Simulation summary

an O vacancy near the interface of SiO2 on the polar faces of 4H-SiC, 4.3 Å into the amorphous SiO2 from interface 2, the C face, (000-1), of 4H-SiC against SiO2, at a site bonded to 2 Si by HSE06 (remark: one site in one model; shallow levels aren't counted) => equilibrium defect charge for any Fermi-level position in the band gap of 4H-SiC 0.00 e